Simulation summary

AgBS₂ [I4̄2d, #122] was studied in r2SCAN, where its largest longitudinal e equals 0.27 C/m², its size of hydrostatic d equals 0.0 pC/N, its largest longitudinal g equals 79.9 mV m/N, its largest thickness coupling k2 equals 0.6 %, its largest clamped film e31f equals 0.43 C/m² and its largest harvesting figure equals 2.2 GPa. Within r2SCAN, C15 MgCu₂ is found to have a vibrational free energy (50 K) of 32 meV/atom, a vibrational free energy (100 K) of 29 meV/atom, a vibrational free energy (200 K) of 13 meV/atom, a vibrational free energy (298 K) of -15 meV/atom, a vibrational free energy (600 K) of -143 meV/atom and a vibrational free energy (1000 K) of -372 meV/atom. Within r2SCAN, CuMg₂(PO₄)₂ [P1̄, #2] is found to have a rms displacement along one axis at 298 K (Cu) of 0.080 Å, a rms displacement along one axis at 298 K (Mg) of 0.081 Å, a rms displacement along one axis at 298 K (P) of 0.067 Å and a rms displacement along one axis at 298 K (O) of 0.085 Å. Holes in InSiTe₃ [C2/m, #12] was studied in r2SCAN + SOC (remark: The undoped crystal's own electrons and holes change the coefficient by 10 μV/K or more up to 10¹⁸ per cm³ at 600 K and up to 10¹⁹ at 900 K, and the second set's often at heavier doping and lower temperature too. Those values, of which some even have their sign reversed, hang on the gap, and on giving electrons and holes the same relaxation time. r2SCAN usually makes a gap too narrow. HSE06 gives these bands a gap of 0.91 eV), where its Seebeck coefficient at 600 K (doping 1e+18 per cm³) equals 574 μV/K, its Seebeck coefficient at 600 K (doping 1e+19 per cm³) equals 410 μV/K, its Seebeck coefficient at 600 K (doping 1e+20 per cm³) equals 232 μV/K and its Seebeck coefficient at 600 K (doping 1e+21 per cm³) equals 89 μV/K. Within r2SCAN+U, BaCe₂O₄ [Pnma, #62] is found to have a rms displacement along one axis at 298 K (Ba) of 0.091 Å, a rms displacement along one axis at 298 K (Ce) of 0.074 Å and a rms displacement along one axis at 298 K (O) of 0.098 Å. Within r2SCAN, SrMnN₂ [P2₁/c, #14] (at 600 kelvin) is found to have a lattice thermal conductivity of 1.4 W/(m K), an isotopically pure lattice thermal conductivity of 1.4 W/(m K), a lattice thermal conductivity in 100 nm grains of 1.3 W/(m K), a lattice thermal diffusivity of 0.54 mm²/s, an isochoric heat capacity of 2.69 MJ/(m³ K) and a heat capacity weighted anharmonic linewidth percent of frequency of 7.0. Within r2SCAN + SOC, conduction electrons in Mg₂ScO₂(BO₃) [Pbam, #55] is found to have a Seebeck coefficient at 300 K (doping 1e+18 per cm³) of -633 μV/K, a Seebeck coefficient at 300 K (doping 1e+19 per cm³) of -436 μV/K, a Seebeck coefficient at 300 K (doping 1e+20 per cm³) of -246 μV/K and a Seebeck coefficient at 300 K (doping 1e+21 per cm³) of -97 μV/K. Within r2SCAN+U, cobalt hexafluorosilicate [R3̄, #148] (at 300 kelvin) is found to have a lattice thermal conductivity of 6.0 W/(m K), an isotopically pure lattice thermal conductivity of 6.0 W/(m K), a lattice thermal conductivity in 100 nm grains of 4.5 W/(m K), a lattice thermal diffusivity of 2.1 mm²/s, an isochoric heat capacity of 2.80 MJ/(m³ K) and a heat capacity weighted anharmonic linewidth percent of frequency of 2.1. Within r2SCAN+rVV10, K₃Au₃As₂ [R3̄m, #166] is found to have a highest phonon frequency of 240 cm-1, a highest longitudinal phonon frequency at gamma of 240 cm-1, a mean phonon frequency of 105 cm-1, a Debye temperature of the mean phonon frequency of 202 K, a widest phonon gap of 25 cm-1 and a zero point energy of 19.6 meV/atom. Holes in InGa2AlO6 [C2/c] was studied in r2SCAN + SOC, where its Seebeck coefficient at 900 K (doping 1e+18 per cm³) equals 790 μV/K, its Seebeck coefficient at 900 K (doping 1e+19 per cm³) equals 592 μV/K, its Seebeck coefficient at 900 K (doping 1e+20 per cm³) equals 393 μV/K and its Seebeck coefficient at 900 K (doping 1e+21 per cm³) equals 194 μV/K. lithium neodymium tetraphosphate [C2/c, #15] was studied in r2SCAN, where its rms displacement at 298 K (Li, a) equals 0.120 Å, its rms displacement at 298 K (Li, b) equals 0.101 Å, its rms displacement at 298 K (Li, c) equals 0.118 Å, its rms displacement at 298 K (Nd, a) equals 0.076 Å, its rms displacement at 298 K (Nd, b) equals 0.073 Å and its rms displacement at 298 K (Nd, c) equals 0.076 Å. Within r2SCAN, D019 Ni₃Sn (at 300 kelvin) (remark: metallic, and in good metals electrons carry most of the heat; the lattice part leaves out scattering by electrons, so may be too high) is found to have an electronic thermal conductivity by Wiedemann Franz at 300 K of 64 W/(m K), a lattice thermal conductivity of 6.7 W/(m K), an isotopically pure lattice thermal conductivity of 6.9 W/(m K), a lattice thermal conductivity in 100 nm grains of 5.1 W/(m K), a lattice thermal diffusivity of 2.2 mm²/s, an isochoric heat capacity of 3.10 MJ/(m³ K) and a heat capacity weighted anharmonic linewidth percent of frequency of 1.4.